CuAu-ordered GaAlAs2 in P-4m2, Ce on Ga's site, an ordered alloy, with the pure elements as reservoirs by r2SCAN with HSE06 band edges (remark: not checked against measurements) -> formation energy with Fermi level in mid gap 0.01 eV, most stable charge with Fermi level in mid gap 0.00 e
hydroxylated α-Al2O3(1-102), with 4.1 terminal OH and 4.1 bridging OH per nm², O atom (bonded to H and C, and to Al of the surface; accepting an H bond from O, donating an H bond to O) of intact adsorbed EtOH, coverage 0.82 per nm² by HSE06 ΔSCF on r2SCAN+rVV10 geometries -> core-level O 1s binding energy (from the vacuum level of the adsorbate-free surface, calibrated to one measured line) 538.27 eV, core-level O 1s binding-energy shift (relative to the substrate's own line) 2.51 eV
gaseous Ti(NH2)2, name: diamidotitanium by binary-encounter-Bethe (BEB) theory on G0W0 levels//ωB97X-D3(BJ) (remark: not checked against measurements) -> total electron-impact ionization cross section at 8 eV 0.253 Å², total electron-impact ionization cross section at 10 eV 0.836 Å², total electron-impact ionization cross section at 12 eV 1.72 Å², total electron-impact ionization cross section at 15 eV 3.17 Å², total electron-impact ionization cross section at 20 eV 5.44 Å², total electron-impact ionization cross section at 30 eV 8.26 Å²
amorphous InZnO_x (In/Zn = 1/1), In atom (bonded to 6 O at 2.09 to 2.59 Å), defect-free, quenched sample 5 by HSE06 on r2SCAN geometries (remark: such values missed their lab check, which had only other elements; a learned potential made the glass) -> quadrupole coupling C_Q of ¹¹⁵In -250 MHz
a-InGaZnO (In:Ga:Zn = 1:1:4), O atom (bonded to 1 Ga and 3 Zn; 2.79 Å from the defect) at an O vacancy with one H 4.2 Å away (charge -1; as H on metal; the missing O was bonded to 1 In and 3 Zn; the metals nearest to the vacant site are Ga at 1.5 Å, In at 1.8 Å, Zn at 2.5 Å, Zn at 2.6 Å and Zn at 3.3 Å) by r2SCAN (remark: such values missed their lab check; a learned potential made the glass; metals trap two of the electrons, and in HSE06 such forms are almost never as stable as charge +1) -> quadrupole coupling C_Q of ¹⁷O 2.73 MHz, field-gradient asymmetry η 0.37
gaseous SiF3NHC(CH3)3 by ωB97X-D3(BJ) -> dipole moment 3.30 D
WF6 adsorbed on AlN(0001) with OH on 3/4 of the top Al atoms and H2O on the remaining 1/4, coverage 1.00 per nm², intact by r2SCAN+rVV10 (remark: not checked against measurements; the slab has an unscreened polarization field; the surface is metastable, as it has a lower form; a bond of the surface opens) -> adsorption energy (negative if bound) -1.81 eV
amorphous InGaO_x (In/Ga = 3/1), O atom (bonded to 3 In and 1 Ga; 2.23 Å from the defect) at an O vacancy (charge +2; the missing O was bonded to 2 In and 2 Ga; nearest metals Ga at 2.2 Å, Ga at 2.3 Å, In at 2.3 Å, In at 2.4 Å and Ga at 3.6 Å) by r2SCAN (remark: such values missed their lab check; a learned potential made the glass) -> quadrupole coupling C_Q of ¹⁷O 2.90 MHz, field-gradient asymmetry η 0.31